crystal, symmetry, case, method, remark, result
clean Ru(0001) surface, -, "C atom (in CH3; bonded to 3 H, and to 3 Ru of the surface) of reacted SiMe3(NHSiMe3) (split into C5H16NSi2 (on Ru) and CH3 (on Ru)), coverage 0.99 per nm²", r2SCAN on r2SCAN+rVV10 geometries, other products may be lower, "initial-state Bader charge of C (no core hole) -0.38 e; Q_Bader of C (final state, incl. core-hole charge) -1.10 e; screening electrons gained by the adsorbate with the core hole (Bader count, which overstates charge transfer) 0.78"
gas-phase reaction TaMe5 + HF → TaMe4F + CH4, -, -, PBE0-D3(BJ), -, "magnitude of the imaginary frequency at the transition state 175 cm-1; r‡(F···H), breaking 1.010 angstrom; r‡(Ta···C), breaking 2.317 angstrom; d(C-H) of the forming bond in the transition state 1.594 angstrom; d(Ta-F) of the forming bond in the transition state 2.362 angstrom"
the reaction SiIN(C(CH3)(NCH3))(CH3)* → Me-amd* + SiI* on Si-terminated MnP-type RhSi(011) (axes b < a < c), -, "Me-amd: N,N'-dimethylacetamidinate", harmonic transition-state theory on rev-vdW-DF2, this method missed its lab check on barriers; a lower minimum than the products' lies just after the saddle, "log10 of the reverse rate constant in s⁻¹ at 300 °C, per site at unit coverages 10.8"
Bi adatom on a free-standing InSe monolayer containing a single top-layer Se vacancy, -, -, RPBE on r2SCAN+rVV10 geometries, "not checked against measurements; the path crosses beside the opening; may not be converged; from below, a trap on the path costs more to leave", "out-of-plane diffusion barrier across the sheet from the top side, from the landing site 2.89 eV; permeation barrier through the sheet from the lower side, relative to the adsorption site where the atom lands 1.08 eV"
the fcc Cu(111) / fcc Ir(111) junction, -, "listed from the bottom up, coherent, strained by up to 3.8%, close-packed rows parallel", r2SCAN, this method missed its lab check; an idealized interface, W_ad of the Cu/Ir interface with Cu below 3.80 J/m²
CuAu-ordered Ga₀.₅Al₀.₅As, No. 115, "Ir_Al center, an ordered alloy", DD-RSH-CAM, -, "closest iridium–arsenic distance, charge state -1 2.42 angstrom; displacement of Ir from the lattice site in charge state -1 0.01 angstrom; closest iridium–arsenic distance, charge state -2 2.40 angstrom; displacement of Ir from the lattice site in charge state -2 0.19 angstrom"
one Cl atom replacing one O atom in amorphous In-Ga-Zn oxide (In:Ga:Zn atomic ratio 1:3:2), -, "at an O site originally bonded to Ga at 1.85 Å, In at 2.09 Å, In at 2.09 Å, Fermi level at the conduction band minimum, against ½Cl2 and ½O2", HSE06, a learned potential made the glass; not checked against measurements; one site in one model, ΔE_f (charge +1) 2.67 eV
Co(iPr-amd)2 adsorbed on Co/Si-terminated CoSi(100), -, "iPr-amd: N,N'-diisopropylacetamidinate", detailed balance with unit sticking on r2SCAN+rVV10//rev-vdW-DF2, "the same calculation in rev-vdW-DF2 missed its lab check on binding energies; the energy of spin polarization is rev-vdW-DF2's; close to its periodic image, so may depend on the cell's size; may be bound too weakly, as this method favours another spin; the slab's lower magnetic state isn't used", log₁₀ of the desorption rate coefficient in s⁻¹ at 200 °C -18.9; log₁₀ of the desorption rate coefficient in s⁻¹ at 300 °C -11.6; log₁₀ of the desorption rate coefficient in s⁻¹ at 400 °C -6.5
gas-phase dissociative ionization e⁻ + Hf(NMe2)(OH)2 → Hf(NMe2)(OH)⁺ + OH + 2 e⁻, -, -, CCSD(T)//ωB97X-D3(BJ), not checked against measurements, thermochemical threshold at 0 K 11.62 eV
"hydroxylated (1̄11) surface of monoclinic ZrO₂, with 4.5 bridging OH groups per nm²", -, "reaction O-H* + MoO2Cl2 → O-MoO2Cl* + HCl at a full inhibitor layer of butanethiol (bound by BuSH + OH* → C4H9S* + H2O; 3.0 per nm²), less one molecule per cell,, 1.33 nm² cell", optB88-vdW//r2SCAN+rVV10, "not checked against measurements; from a constrained structure, not a true saddle; the products lie above the transition state", "TS energy relative to separated reactants -0.98 eV; ΔE‡ shift of the TS level by the inhibitor (inhibited − uninhibited, best site on each) 0.88 eV"
ilmenite-type CaSnO3, -, stress-free, r2SCAN+rVV10, not checked against measurements; the ilmenite-type cell's phonons weren't tested, E − E_perovskite 112.9 meV per formula unit
gas-phase reaction MoO2(iPr-amd)2 → MoO(iPr-amd)2 + O, -, "iPr-amd: N,N'-diisopropylacetamidinato", a collision-limit estimate on r2SCAN-D4//PBE0-D3(BJ), not checked against measurements; the functionals disagree widely, "log10 k_∞ (s⁻¹), upper bound, 200 °C -45.6; log10 k_∞ (s⁻¹), upper bound, 300 °C -34.6; log10 k_∞ (s⁻¹), upper bound, 400 °C -26.8"
polar orthorhombic (Pca21) ZrO2 with Ce on 6.25% of the cation sites, -, "clamped to the polar phase's (001) plane at -2% biaxial strain, in its own lowest orientation, one quasi-random Zr30Ce2O64 cell", HSE06 on r2SCAN+rVV10 geometries, not checked against measurements, energy relative to the polar o-phase (Pca2_1) film -20.2 meV per formula unit
amorphous In-Zn oxide (In:Zn = 1:1), -, "O atom (neighbours In at 2.09 Å (which has 5 O), In at 2.19 Å (6 O), In at 2.28 Å (6 O), In at 2.34 Å (5 O); 2.37 Å from the defect) at an O vacancy (charge +2; the missing O was bonded to 3 In and 1 Zn; nearest metals Zn at 2.1 Å, In at 2.2 Å, In at 2.5 Å, In at 2.7 Å and Zn at 3.4 Å), 1 eV broadening, energy scale calibrated to ZnO's measured peak", r2SCAN with a full core hole, not checked against measurements; a learned potential made the glass, "O K-edge σ_abs at peak 1 of 3 1.10 Mb; O K-edge absorption cross section at the 2nd of 3 peaks 0.73 Mb; O K-edge XAS peak height (absolute cross section, 3rd of 3 peaks) 0.38 Mb"
"bare Si(100), with buckled dimers (p(2×2))", -, "band of the antisymmetric C-H stretch of CH3 bonded to N (the higher in wavenumber of 2 such; 2 modes per cell) at the reacting site after the step SiMe3(NMe2) → SiMe3* + NMe2*, 1.2 nm² cell", PBEsol, not checked against measurements; the product may have lower forms, IR intensity per cell with the field normal to the surface 9.3 km/mol
wurtzite GaN, P63mc, "Ag migration by the interstitial mechanism, path: the lowest for long-range travel within one plane, charge +1", HSE06, a rival form or path lies close; not checked against measurements, "lowest eigenvalue of the saddle-point elastic dipole tensor relative to the orientation-averaged ground state (positive for lattice expansion) -3.7 eV; second-largest eigenvalue of the migration dipole tensor P_sad − ⟨P_gs⟩, ground state averaged over its orientations, positive sign for dilation 1.2 eV; largest principal value of the saddle-point elastic dipole tensor relative to the orientationally averaged ground-state dipole tensor (positive for lattice expansion) 2.8 eV"